Simulation summary

Within PBEsol, the band of the O-H stretch of OH bonded to two Al (mixed with the O-H stretch of weakly hydrogen-bonded OH bonded to two Al; one mode per cell) at the reacting site before the step O-H* + (O)2MoF4* → (O)3MoF3* + HF (earlier: MoF6 binds at O-H and loses F as HF, then the grafted group loses F as HF to another O-H) on hydroxylated α-Al2O3(0001) slab bearing 15.3 bridging OH per square nanometer of surface (1.4 nm² cell) (remark: such values missed their lab check in r2SCAN+rVV10) is found to have a harmonic vibrational wavenumber ν̃ of 3677 1/cm. In substituting for C (In_C) in vanadium aluminum carbide (space group No. 194) was studied in r²SCAN, where its magnetic moment on the In atom equals 0 μ_B, its relaxation volume equals 26.0 Å^3, its nearest In–V separation equals 2.36 Å, its nearest In–Al separation equals 3.00 Å and its nearest In–C separation equals 3.05 Å. Within r2SCAN+rVV10, the etch step (*O)SiF3 + HCl(g) → *OH + SiClF3(g) (HCl breaking the last Si-O back bond; once the site has reacted with 2 HF) on a-SiO2 (1.4 free OH nm⁻²) (at the Si that starts bonded to F at 1.56, F at 1.57, F at 1.58 and O at 1.59 Å, whose 1.59 Å bond breaks, 1.45 nm² cell) (remark: not checked against measurements; one patch of a glass that a learned potential made; one site of one small amorphous model; the surface is metastable, as it has a lower form) is found to have a pre-reaction adsorption energy (negative = favorable) of -0.27 eV, an overall reaction energy (isolated reactants to isolated products) of 0.55 eV, a ΔE_rxn (separated reactants → separated products, best site found) of 0.44 eV, a reaction energy from separated reactants to adsorbed products of 0.10 eV and an E_des of the gaseous product of 0.45 eV. An H atom (neighbours Ga at 1.68 Å (which has 2 O), Zn at 1.91 Å (4 O); nearest O at 2.64 and 2.94 Å) at an O vacancy holding one H (charge 0; as H on metal; the missing O was bonded to 1 In, 1 Ga and 1 Zn; nearest metals Ga at 2.1 Å, Zn at 2.2 Å, In at 2.5 Å, Zn at 3.0 Å and Zn at 3.5 Å) in amorphous In-Ga-Zn-O (In:Ga:Zn = 4:2:3) was studied in HSE06 on r2SCAN geometries (remark: not checked against measurements; a learned potential made the glass; it may ionize in a larger cell; this form is never the stable one in HSE06), where its isotropic ¹H HFCC equals 89 MHz, its smallest-magnitude principal value of the ¹H hyperfine tensor equals 85.0 MHz, its principal value of A(¹H) with the second-largest magnitude equals 87.0 MHz and its ¹H A-tensor principal value (largest by absolute value) equals 95.0 MHz.